When the (100) surface of CaYZn4 in Immm (4.4 Å film) is calculated with DFT-LDA (remark: doubtful: it includes the strain energy of another functional's geometry), the surface energy σ is 1.12 J/m². We ran DFT (PBEsol) on the (0001) surface plane of ZrZn3 in P63/mmc, #194 (8.6 Å thick) and found that its electronic density of states near the Fermi level (within about 0.2 eV) is 0.540 states/eV per atom. When the (1 0 1) surface plane of Zr5Fe4Rh in P4/mmm, #123 (9.3 Å thick) is calculated with HSE06 hybrid DFT (remark: doubtful: it includes the strain energy of another functional's geometry), the surface energy σ is 1.81 J/m². We ran BEEF-vdW on the neutral Zn vacancy in TaPd9Zn2 in P4/mmm, #123 (48-atom host supercell, chemical potentials taken from the elemental phases) (remark: doubtful: it includes the strain energy of another functional's geometry) and found that its E_form is 2.29 eV. We ran r2SCAN meta-GGA on an ultrathin sheet of InGeS3 and found that its lattice parameter along the a axis is 6.323 angstrom and its out-of-plane distance between the outermost atoms is 3.374 angstrom. When the (1 0 0) surface plane of Ba2HfSe4 in I4/mmm, #139 (12.8 Å thick) is calculated with DFT-LDA (remark: doubtful: it includes the strain energy of another functional's geometry), the surface energy σ is 0.50 J/m². When TaWMo2Ge4Si4 in Imm2, #44 is calculated with MVS, the electronic density of states near the Fermi level (within about 0.4 eV) is 0.250 states/eV per atom. We ran GAM on the (110) surface of Co4Pt4Ni in I4/mmm (11.2 Å film) and found that its electronic density of states near the Fermi level (within about 0.2 eV) is 1.290 states/eV per atom, its spin polarization P close to the Fermi level is -77.80 % and its largest on-site spin moment is 2.141 Bohr magnetons. When the (10-10) surface of Zr6PdTe2 in P-62m (13.3 Å film) is calculated with PET-MAD-S 1.6 (machine-learned potential), the surface energy σ is 1.35 J/m². We ran HSE06 hybrid DFT on the (10-11) surface plane of Mg8LaSb6 in R-3, #148 (13.3 Å thick) (remark: doubtful: it includes the strain energy of another functional's geometry) and found that its surface energy σ is 0.62 J/m². When Rb3AuI2 in I4/mmm is calculated with SOGGA, the average electron effective mass is 0.61 m_0. When the (10-10) surface of CuSe2 in P63/mmc (9.8 Å film) is calculated with DFT-LDA (remark: doubtful: it includes the strain energy of another functional's geometry), the surface energy σ is 0.36 J/m². When the (1 0 0) surface plane of CaFeO2Cl in C2/m, #12 (18.7 Å thick) is calculated with HSE06 hybrid DFT (remark: not the ground state), the magnetic moment per atom is 0.90 Bohr magnetons per atom. We ran r2SCAN+SOC on the (1 0 0) surface plane of NbW4Mo in C2/m, #12 (15.5 Å thick) and found that its work function φ is 4.31 eV. When Hg substituting for In in LaPd6In in P4/mmm, #123 (1 out of 4) is calculated with optB86b-vdW (remark: doubtful: it includes the strain energy of another functional's geometry), the substitution energy is 1.36 eV. We ran HSE06 hybrid DFT on a neutral Al-on-Ga antisite (next to 3 N and 1 P) in Ga3AlNP3 in P3m1 (32-atom cell) and found that its calculated largest energy gap near the Fermi level is 0.444 eV and its calculated ε(lowest unoccupied) − ε(highest occupied) is 0.444 eV.